{"formula": "Np2TaRh9", "sg": "P-3m1, trigonal", "xc": "DFT (r2SCAN)", "theoretical bandgap [eV]": 0.00}